the aqueous cleavage of the Si-N bond of SiF2-NH in the ring SiF2NH(SiH2NH) (a cluster model of silicon nitride) by HF2⁻, 3 further explicit waters, etchant at 1 mol/L, associative path by ωB97M-V/SMD//B3LYP-D4 (remark: this method missed its lab check) => electronic energy of the reactant complex relative to the isolated reactants -25.8 kJ/mol, E_el(TS1, Si-F formation) − E_el(separated reactants) -28.5 kJ/mol, E_el(INT1, adduct) − E_el(separated reactants) -77.5 kJ/mol, second-step (2 H transfers) transition-state electronic energy relative to the reactants at infinite separation -51.9 kJ/mol, electronic energy change on forming the second intermediate (an adduct) from the isolated reactants -134.2 kJ/mol, electronic energy of INT3 (adduct) relative to the separated reactants -134.2 kJ/mol
the aqueous cleavage of the Si-C bond of SiF3-CH2SiH3 (a cluster model of SiC or SiCO) by two HF, 3 further explicit waters, etchant at 1 mol/L, its parts already together, associative path by ωB97M-V/SMD//B3LYP-D4 (remark: this method missed its lab check) => electronic energy of the reactant complex relative to the isolated reactants -24.0 kJ/mol, relative electronic energy of TS1 (Si–F formation and H transfer, separated reactants set to zero) -15.1 kJ/mol, electronic energy of the adduct intermediate relative to the separated reactants -36.1 kJ/mol, electronic energy of the second transition state relative to the separated reactants (Si-F forms, Si-C breaks and H transfer) 77.7 kJ/mol, relative electronic energy of the product complex (separated reactants set to zero) -144.7 kJ/mol
OH⁻-induced splitting of Si(GeH3)(OH)2-GeH3 (SiGe model cluster) at its Si–Ge bond under aqueous conditions, no further explicit waters, etchant at 1 mol/L, associative path by ωB97M-V/SMD//B3LYP-D4 (remark: this method missed its lab check; with so few waters the separated reactants lie too high, so the etchant seems too reactive) => electronic energy of the reactant complex relative to the isolated reactants -90.5 kJ/mol, relative electronic energy of TS1 (Si–O formation and H transfer, separated reactants set to zero) -40.6 kJ/mol, E_el(INT1, adduct) − E_el(separated reactants) -95.8 kJ/mol, TS2 electronic energy (Si-Ge bond breaks, vs. free reactants) -95.6 kJ/mol, electronic energy of the second intermediate (bond cleaved, new group on the central atom) relative to the separated reactants -129.2 kJ/mol, electronic energy ΔE of the third TS (transfer of H) measured from the isolated reactants -96.6 kJ/mol
Ti–N bond cleavage in Ti(OH)3-NHTi(OH)3 (a cluster model of an oxidized titanium nitride surface) by H2PO4⁻ in aqueous solution, 3 further explicit waters, etchant at 1 mol/L, a path on which the metal first binds the new group by ωB97M-V/SMD//B3LYP-D4 (remark: this method missed its lab check; includes the metal's uptake of water; the metal may hold too few waters; forms with a further bridge, which can be much lower, were left out) => electronic energy of the reactant complex relative to the isolated reactants -114.6 kJ/mol, E_el(TS1, Ti-O formation) − E_el(separated reactants) -104.4 kJ/mol, electronic energy of the first intermediate (bond intact, new non-water ligand on the metal) relative to the separated reactants -155.6 kJ/mol, electronic energy at the second saddle point (forming Ti···O bond) with the separated reactants taken as zero -101.5 kJ/mol, IM2 electronic energy vs. isolated reactants (non-water ligand added to metal, target bond unbroken) -141.9 kJ/mol, electronic energy change from the separated reactants to transition state 3 (Ti-N bond dissociation) -100.5 kJ/mol
cleavage of the Si-N bond in Si(NH2)(OH)2-NHSiH3 (Si3N4 cluster model) by aqueous HF in the presence of H3PO4, 3 further explicit waters, etchant at 1 mol/L, its parts already together, associative path by ωB97M-V/SMD//B3LYP-D4 (remark: this method missed its lab check) => electronic energy of the reactant complex relative to the isolated reactants -80.8 kJ/mol, E_el(TS1, Si-O formation) − E_el(separated reactants) -56.7 kJ/mol, E_el(INT1, adduct) − E_el(separated reactants) -105.0 kJ/mol, E_el(TS2, H transfer) − E_el(separated reactants) -72.6 kJ/mol, electronic energy change on forming the second intermediate (an adduct) from the isolated reactants -115.4 kJ/mol, electronic energy of the third transition state relative to the separated reactants, Si-F forms and H transfer -76.0 kJ/mol
the aqueous cleavage of the Si-O bond of Si(CH3)2(OH)-OSiH3 (a cluster model of a low-k organosilicate) by F⁻ with NH4⁺, 3 further explicit waters, etchant at 1 mol/L, its parts already together, associative path by ωB97M-V/SMD//B3LYP-D4 (remark: this method missed its lab check) => electronic energy of the reactant complex relative to the isolated reactants -47.4 kJ/mol, E_el(TS1, Si-F formation) − E_el(separated reactants) -5.7 kJ/mol, electronic energy of the adduct intermediate relative to the separated reactants -14.4 kJ/mol, TS2 electronic energy (Si-O bond breaks, vs. free reactants) 2.7 kJ/mol, relative electronic energy of the product complex (separated reactants set to zero) -25.9 kJ/mol
Si-Si bond cleavage in Si(OH)3-SiH2SiH3 (a cluster model of silicon) by OH⁻ in aqueous solution, 3 further explicit waters, etchant at 1 mol/L, associative path by ωB97M-V/SMD//B3LYP-D4 (remark: this method missed its lab check) => electronic energy of the reactant complex relative to the isolated reactants -94.1 kJ/mol, E_el(TS1, Si-O formation) − E_el(separated reactants) -48.4 kJ/mol, E_el(INT1, adduct) − E_el(separated reactants) -78.0 kJ/mol, ΔE_el(TS2, Si–Si cleavage) vs. separated reactants -66.8 kJ/mol, electronic energy of the second intermediate (bond cleaved, new group on the central atom) relative to the separated reactants -110.4 kJ/mol, electronic energy ΔE of the third TS (transfer of H) measured from the isolated reactants -85.6 kJ/mol
the aqueous cleavage of the Si-Si bond of SiH(SiH3)(OH)-SiH3 (a cluster model of silicon) by water (helped by NH3), 3 further explicit waters, etchant at 1 mol/L, associative path by ωB97M-V/SMD//B3LYP-D4 (remark: this method missed its lab check) => electronic energy of the reactant complex relative to the isolated reactants -43.6 kJ/mol, relative electronic energy of TS1 (Si–O formation and H transfer, separated reactants set to zero) -5.3 kJ/mol, E_el(INT1, adduct) − E_el(separated reactants) -22.7 kJ/mol, ΔE_el(TS2, Si–Si cleavage) vs. separated reactants -16.3 kJ/mol, electronic energy of the second intermediate (bond cleaved, new group on the central atom) relative to the separated reactants -34.5 kJ/mol, electronic energy ΔE of the third TS (transfer of H) measured from the isolated reactants -20.8 kJ/mol
the aqueous cleavage of the Si-C bond of SiF3-CH2Cl (a cluster model of a low-k film, as made or after a plasma) by HF2⁻, 3 further explicit waters, etchant at 1 mol/L, associative path by ωB97M-V/SMD//B3LYP-D4 (remark: this method missed its lab check) => electronic energy of the reactant complex relative to the isolated reactants -23.9 kJ/mol, E_el(INT1, adduct) − E_el(separated reactants) -83.3 kJ/mol, electronic energy of transition state 2 with respect to the isolated reactants, Si-F formation and H transfer -64.5 kJ/mol, electronic energy change on forming the second intermediate (an adduct) from the isolated reactants -91.1 kJ/mol, electronic energy of the third transition state relative to the separated reactants, Si-C breaks and 2 H transfers 7.6 kJ/mol, relative electronic energy of the product complex (separated reactants set to zero) -223.1 kJ/mol
SiGe cluster model SiH(GeH3)(OH)-H undergoing Si-H oxidation by aqueous HO2⁻, 3 further explicit waters, etchant at 1 mol/L, multistep oxidation by ωB97M-V/SMD//B3LYP-D4 (remark: this method missed its lab check) => electronic energy of the reactant complex relative to the isolated reactants -66.3 kJ/mol, E_el(TS1, Si-O formation) − E_el(separated reactants) -39.9 kJ/mol, electronic energy of the adduct intermediate relative to the separated reactants -67.3 kJ/mol, relative electronic energy of the product complex (separated reactants set to zero) -515.3 kJ/mol
H3PO4-mediated Si–O bond scission in the SiO2 model cluster SiF3-OSi(OH)3 in water, no further explicit waters, etchant at 1 mol/L, associative path by ωB97M-V/SMD//B3LYP-D4 (remark: this method missed its lab check) => electronic energy of the reactant complex relative to the isolated reactants -48.9 kJ/mol, E_el(TS1, Si-O formation) − E_el(separated reactants) -44.8 kJ/mol, E_el(INT1, adduct) − E_el(separated reactants) -50.2 kJ/mol, E_el(TS2, H transfer) − E_el(separated reactants) -3.3 kJ/mol, electronic energy change on forming the second intermediate (an adduct) from the isolated reactants -12.3 kJ/mol, electronic energy change from the separated reactants to transition state 3 (Si-O bond dissociation) -6.0 kJ/mol
water-induced Si–O bond scission in aqueous Si(OH)F2-OSiH3 (a molecular model of SiO2), no further explicit waters, etchant at 1 mol/L, associative path by ωB97M-V/SMD//B3LYP-D4 (remark: this method missed its lab check) => electronic energy of the reactant complex relative to the isolated reactants -24.9 kJ/mol, E_el(TS1, Si-O formation) − E_el(separated reactants) -3.7 kJ/mol, electronic energy of the adduct intermediate relative to the separated reactants -10.5 kJ/mol, electronic energy of the second transition state (Si–O bond breaking with hydrogen transfer) with respect to the isolated reactants 91.9 kJ/mol, relative electronic energy of the product complex (separated reactants set to zero) -3.6 kJ/mol
aqueous cleavage of the Si-N bond of Si(OSi(OH)3)(OH)2-NHSiH3 (a cluster model of nitride with silica on it) by water (helped by NH3), 3 further explicit waters, etchant at 1 mol/L, associative path by ωB97M-V/SMD//B3LYP-D4 (remark: this method missed its lab check) => electronic energy of the reactant complex relative to the isolated reactants -71.4 kJ/mol, relative electronic energy of TS1 (Si–O formation and H transfer, separated reactants set to zero) -28.1 kJ/mol, E_el(INT1, adduct) − E_el(separated reactants) -60.7 kJ/mol, E_el(TS2, H transfer) − E_el(separated reactants) -28.7 kJ/mol, electronic energy change on forming the second intermediate (an adduct) from the isolated reactants -63.4 kJ/mol, electronic energy change from the separated reactants to transition state 3 (Si-N bond dissociation) -60.1 kJ/mol
Si(C2H5)(CH3)2-OSiH3 cluster (model of a silylated oxide or low-k film) undergoing Si-O bond scission by water with H3PO4 assistance in aqueous solution, 3 further explicit waters, etchant at 1 mol/L, direct path with no adduct by ωB97M-V/SMD//B3LYP-D4 (remark: this method missed its lab check) => electronic energy of the reactant complex relative to the isolated reactants -45.1 kJ/mol, electronic energy of the transition state relative to the separated reactants (Si-O forms, Si-O breaks and 2 H transfers) 33.1 kJ/mol, relative electronic energy of the product complex (separated reactants set to zero) -25.9 kJ/mol
HF2⁻-driven scission of the Si–P bond of SiF3–PH2, a cluster model of P-doped silicon, in aqueous solution, 3 further explicit waters, etchant at 1 mol/L, associative path by ωB97M-V/SMD//B3LYP-D4 (remark: this method missed its lab check) => electronic energy of the reactant complex relative to the isolated reactants -16.7 kJ/mol, E_el(INT1, adduct) − E_el(separated reactants) -82.8 kJ/mol, electronic energy of transition state 2 with respect to the isolated reactants, Si-F formation and H transfer -59.7 kJ/mol, electronic energy change on forming the second intermediate (an adduct) from the isolated reactants -87.0 kJ/mol, electronic energy of TS3 (2 H transfers) relative to the separated reactants -71.6 kJ/mol, electronic energy of INT3 (adduct) relative to the separated reactants -158.6 kJ/mol
F⁻-induced Hf–O bond scission in the HfO2 model cluster Hf(OH)3-OHf(OH)3 in water, 3 further explicit waters, etchant at 1 mol/L, a path on which the metal first binds the new group by ωB97M-V/SMD//B3LYP-D4 (remark: this method missed its lab check; includes the metal's uptake of water; the metal may hold too few waters; forms with a further bridge, which can be much lower, were left out) => electronic energy of the reactant complex relative to the isolated reactants -157.0 kJ/mol, E_el(TS1, Hf-F formation) − E_el(separated reactants) -129.1 kJ/mol, electronic energy change from separated reactants to the intermediate in which the metal has gained a ligand other than water and the bond is still intact -216.1 kJ/mol, TS2 electronic energy (Hf-O bond breaks, vs. free reactants) -162.8 kJ/mol, relative electronic energy of the product complex (separated reactants set to zero) -163.0 kJ/mol
etch reaction of SiH2(OH)-SiH3 with NH4⁺/F⁻ (silicon cluster model, Si-Si bond breaking, aqueous), 3 further explicit waters, etchant at 1 mol/L, its parts already together, associative path by ωB97M-V/SMD//B3LYP-D4 (remark: this method missed its lab check) => electronic energy of the reactant complex relative to the isolated reactants -41.2 kJ/mol, E_el(TS1, Si-F formation) − E_el(separated reactants) -19.9 kJ/mol, E_el(INT1, adduct) − E_el(separated reactants) -33.8 kJ/mol, ΔE_el(TS2, Si–Si cleavage) vs. separated reactants -1.3 kJ/mol, electronic energy of the second intermediate (bond cleaved, new group on the central atom) relative to the separated reactants -7.6 kJ/mol, electronic energy ΔE of the third TS (transfer of H) measured from the isolated reactants -2.6 kJ/mol
oxidative attack of aqueous HO2⁻ on the Si–Ge bond of the Si(OH)2F–GeH3 cluster model of SiGe, 3 further explicit waters, etchant at 1 mol/L, multistep oxidation by ωB97M-V/SMD//B3LYP-D4 (remark: this method missed its lab check) => electronic energy of the reactant complex relative to the isolated reactants -86.0 kJ/mol, electronic energy of the adduct intermediate relative to the separated reactants -96.9 kJ/mol, electronic energy of transition state 2 with respect to the isolated reactants, Ge-O formation, Si-Ge cleavage and O-O cleavage -63.2 kJ/mol, relative electronic energy of the product complex (separated reactants set to zero) -556.3 kJ/mol
B-O hydrolysis step in the dissolution of borosilicate glass by liquid water (cluster model B(OH)2-OSi(OH)3), 6 further explicit waters, in pure water, associative path by ωB97M-V/SMD//B3LYP-D4 (remark: this method missed its lab check) => electronic energy of the reactant complex relative to the isolated reactants -63.0 kJ/mol, E_el(TS1, B-O formation) − E_el(separated reactants) -33.0 kJ/mol, E_el(INT1, adduct) − E_el(separated reactants) -42.9 kJ/mol, E_el(TS2, H transfer) − E_el(separated reactants) -41.4 kJ/mol, electronic energy change on forming the second intermediate (an adduct) from the isolated reactants -40.7 kJ/mol, electronic energy ΔE of the third TS (transfer of H) measured from the isolated reactants -20.4 kJ/mol
the aqueous cleavage of the Ti-O bond of Ti(OH)3-OTi(OH)3 (a cluster model of TiO2) by H2PO4⁻, 3 further explicit waters, etchant at 1 mol/L, a path on which the metal first binds the new group by ωB97M-V/SMD//B3LYP-D4 (remark: this method missed its lab check; includes the metal's uptake of water; the metal may hold too few waters; forms with a further bridge, which can be much lower, were left out) => electronic energy of the reactant complex relative to the isolated reactants -94.2 kJ/mol, electronic energy change from separated reactants to the intermediate in which the metal has gained a ligand other than water and the bond is still intact -122.0 kJ/mol, TS2 electronic energy (Ti-O bond breaks, vs. free reactants) -73.0 kJ/mol, relative electronic energy of the product complex (separated reactants set to zero) -82.7 kJ/mol
HO2⁻-mediated oxidation of the Si-C linkage of Si(OH)F2-CH3 (cluster model of low-k OSG) in water, 3 further explicit waters, etchant at 1 mol/L, multistep oxidation by ωB97M-V/SMD//B3LYP-D4 (remark: this method missed its lab check) => electronic energy of the reactant complex relative to the isolated reactants -79.6 kJ/mol, E_el(TS1, Si-O formation) − E_el(separated reactants) -36.4 kJ/mol, electronic energy of the adduct intermediate relative to the separated reactants -78.5 kJ/mol, relative electronic energy of the product complex (separated reactants set to zero) -441.2 kJ/mol
Si–C cleavage reaction of SiF3-C(SiH3)3 (a cluster modeling SiC or SiCO) with HF in water, 3 further explicit waters, etchant at 1 mol/L, associative path by ωB97M-V/SMD//B3LYP-D4 (remark: this method missed its lab check) => electronic energy of the reactant complex relative to the isolated reactants -19.5 kJ/mol, relative electronic energy of TS1 (Si–F formation and H transfer, separated reactants set to zero) -15.2 kJ/mol, electronic energy of the adduct intermediate relative to the separated reactants -53.0 kJ/mol, electronic energy of the second transition state (Si–C bond breaking with hydrogen transfer) with respect to the isolated reactants 81.2 kJ/mol, relative electronic energy of the product complex (separated reactants set to zero) -126.2 kJ/mol
Si-Ge bond oxidation by H2O2 + HF in water (SiGe, cluster model SiH(OH)2-GeH3), 3 further explicit waters, etchant at 1 mol/L, its parts already together, multistep oxidation by ωB97M-V/SMD//B3LYP-D4 (remark: this method missed its lab check) => electronic energy of the reactant complex relative to the isolated reactants -46.2 kJ/mol, relative electronic energy of TS1 (Si–O formation and H transfer, separated reactants set to zero) 15.1 kJ/mol, E_el(INT1, adduct) − E_el(separated reactants) 7.7 kJ/mol, E_el(TS2, H transfer) − E_el(separated reactants) 27.2 kJ/mol, electronic energy change on forming the second intermediate (an adduct) from the isolated reactants -10.3 kJ/mol, electronic energy of the third transition state relative to the separated reactants (Ge-O forms, Si-Ge breaks, O-O breaks and H transfer) 42.3 kJ/mol
Si–N bond-breaking reaction between HF2⁻ and a cluster mimicking silicon nitride (Si(NH2)2(OH)-NHSiH3) under aqueous conditions, 2 further explicit waters, etchant at 1 mol/L, associative path by ωB97M-V/SMD//B3LYP-D4 (remark: this method missed its lab check) => electronic energy of the reactant complex relative to the isolated reactants -53.3 kJ/mol, E_el(TS1, Si-F formation) − E_el(separated reactants) -29.1 kJ/mol, E_el(INT1, adduct) − E_el(separated reactants) -103.1 kJ/mol, electronic energy at the second saddle point (forming Si···F bond) with the separated reactants taken as zero -32.0 kJ/mol, electronic energy change on forming the second intermediate (an adduct) from the isolated reactants -70.4 kJ/mol, electronic energy ΔE of the third TS (transfer of H) measured from the isolated reactants -43.8 kJ/mol
the aqueous cleavage of the Ge-Ge bond of Ge(OGeH3)(GeH3)2-GeH3 (a cluster model of germanium under its native oxide) by OH⁻, 3 further explicit waters, etchant at 1 mol/L, direct path with no adduct by ωB97M-V/SMD//B3LYP-D4 (remark: this method missed its lab check) => electronic energy of the reactant complex relative to the isolated reactants -39.3 kJ/mol, E_el(TS2, H transfer) − E_el(separated reactants) 24.0 kJ/mol, relative electronic energy of the product complex (separated reactants set to zero) -41.0 kJ/mol
Si–H bond cleavage in the silicon cluster model Si(SiH3)3-H by OH⁻ in aqueous solution, 6 further explicit waters, etchant at 1 mol/L, associative path by ωB97M-V/SMD//B3LYP-D4 (remark: this method missed its lab check) => electronic energy of the reactant complex relative to the isolated reactants -19.5 kJ/mol, E_el(TS1, Si-O formation) − E_el(separated reactants) -9.1 kJ/mol, electronic energy of the adduct intermediate relative to the separated reactants -22.0 kJ/mol, electronic energy of the second transition state (Si–H bond breaking with hydrogen transfer) with respect to the isolated reactants 36.0 kJ/mol, relative electronic energy of the product complex (separated reactants set to zero) -81.6 kJ/mol
hydrolytic cleavage of the tantalum–oxygen bond of the Ta2O5 model compound TaO(OH)2-OTaO(OH)2 by H3O⁺ in aqueous acid, 2 further explicit waters, etchant at 1 mol/L, hydrolysis by ωB97M-V/SMD//B3LYP-D4 (remark: this method missed its lab check; includes the metal's uptake of water; the metal may hold too few waters; forms with a further bridge, which can be much lower, were left out) => electronic energy of the reactant complex relative to the isolated reactants -149.9 kJ/mol
the aqueous cleavage of the Si-Br bond of Si(SiH3)3-Br (a cluster model of silicon after a halogen's etch) by water, 1 further explicit water, in pure water, associative path by ωB97M-V/SMD//B3LYP-D4 (remark: this method missed its lab check) => electronic energy of the reactant complex relative to the isolated reactants -23.2 kJ/mol, E_el(TS1, Si-O formation) − E_el(separated reactants) -23.3 kJ/mol, electronic energy of the adduct intermediate relative to the separated reactants -28.3 kJ/mol, relative electronic energy of the product complex (separated reactants set to zero) -8.0 kJ/mol
hydrolytic cleavage of the germanium–oxygen bond of the GeO2 model compound Ge(OH)3-OGe(OH)3 by H3O⁺ in aqueous acid, 6 further explicit waters, etchant at 1 mol/L, associative path by ωB97M-V/SMD//B3LYP-D4 (remark: this method missed its lab check; probably too high, as the hydronium must stay beside the bond) => electronic energy of the reactant complex relative to the isolated reactants -65.4 kJ/mol, E_el(TS1, Ge-O formation) − E_el(separated reactants) -46.3 kJ/mol, E_el(INT1, adduct) − E_el(separated reactants) -55.9 kJ/mol, E_el(TS2, H transfer) − E_el(separated reactants) -35.6 kJ/mol, electronic energy change on forming the second intermediate (an adduct) from the isolated reactants -37.7 kJ/mol, electronic energy ΔE of the third TS (transfer of H) measured from the isolated reactants -29.4 kJ/mol
aqueous-phase acidic Si–Br hydrolysis with H3O⁺ in a Si(SiH3)3–Br cluster representing silicon after halogen etching, 6 further explicit waters, etchant at 1 mol/L, associative path by ωB97M-V/SMD//B3LYP-D4 (remark: this method missed its lab check; probably too high, as the hydronium must stay beside the bond) => electronic energy of the reactant complex relative to the isolated reactants -29.8 kJ/mol, E_elec rel. to isolated reactants (TS1, Si-O formation, 2 × H transfer) -15.0 kJ/mol, electronic energy of the adduct intermediate relative to the separated reactants -43.8 kJ/mol, electronic energy of the second transition state (Si–Br bond breaking with hydrogen transfer) with respect to the isolated reactants -28.0 kJ/mol, relative electronic energy of the product complex (separated reactants set to zero) -45.5 kJ/mol
Ge-Ge scission by OH⁻(aq) (Ge model cluster: Ge(OH)F2-GeH3), 3 further explicit waters, etchant at 1 mol/L, associative path by ωB97M-V/SMD//B3LYP-D4 (remark: this method missed its lab check) => electronic energy of the reactant complex relative to the isolated reactants -78.4 kJ/mol, E_elec rel. to isolated reactants (TS1, Ge-O formation, 2 × H transfer) -54.9 kJ/mol, E_el(INT1, adduct) − E_el(separated reactants) -127.3 kJ/mol, ΔE_el(TS2, Ge–Ge cleavage) vs. separated reactants 10.3 kJ/mol, electronic energy of the second intermediate (bond cleaved, new group on the central atom) relative to the separated reactants 10.8 kJ/mol, electronic energy ΔE of the third TS (transfer of H) measured from the isolated reactants 24.5 kJ/mol
aqueous cleavage of the Si-O bond of SiF-O at a corner of the cube Si8O12, whose other corners bear H (a cluster model of SiO2) by F⁻, 3 further explicit waters, etchant at 1 mol/L, associative path by ωB97M-V/SMD//B3LYP-D4 (remark: this method missed its lab check) => electronic energy of the reactant complex relative to the isolated reactants -25.0 kJ/mol, E_el(TS1, Si-F formation) − E_el(separated reactants) -23.8 kJ/mol, electronic energy of the adduct intermediate relative to the separated reactants -58.1 kJ/mol, TS2 electronic energy (Si-O bond breaks, vs. free reactants) -4.5 kJ/mol, relative electronic energy of the product complex (separated reactants set to zero) -72.9 kJ/mol